Computed values

formula, symmetry, case, functional, result
L21 Cu2TiAl(110), -, sites: 1, "RPA, on RPBE's structures", RPA adsorption energy of H -0.63 eV
CaLa2GeO6, R-3, -, hybrid DFT (HSE06), average volume per atom 13.1 Å^3/atom
InSbTe4, C2/m, -, r2SCAN+rVV10, formation energy per atom -0.14 eV/atom
BaCu4S4, I4/m, -, r2SCANh, theoretical density 5.09 g/cm³; energy above the convex hull of competing phases 30 meV/atom
In8As7PS32, I-4, -, HSEsol, formation energy per atom -0.31 eV/atom
Sr2Mg12Pt7, P-6, compare: elements, BEEF-vdW, DFT formation energy E_form (BEEF-vdW) -0.722 eV/atom; BEEF-vdW ensemble standard deviation of the formation energy 0.195 eV/atom
Pr4CuS3, R-3m, -, DFT (r2SCAN), theoretical density 5.98 g/cm³; energy above the convex hull of competing phases 50 meV/atom; N(E_F) 0.61 per eV per atom
HgSn3SbP, Imm2, -, r2SCAN+rVV10, formation energy per atom 0.08 eV/atom